First-principles data

HSE gives an N vacancy near the interface of SiO2 on Si3N4 (model 2) (3-coordinated site (all Si) in amorphous Si3N4, 6.3 Å away from interface 2) (remark: one site in one model; a metastable level; the glass itself may hold the carrier; the defect moves or rebonds away from this site; not converged with the cell's size; this method missed its lab check) a -2/-3 CTL referenced to the VBM of amorphous SiO2 of 6.57 eV and an energy from the -2/-3 transition level up to the amorphous SiO2 CBM of 0.90 eV.